First-principles data

When Ta3Co2Si2B in Cmcm is calculated with PBE, the formation energy is -0.58 eV/atom.
When Ti2SnS5 in P2_1/m is calculated with r2SCAN+rVV10, the formation energy is -1.23 eV/atom.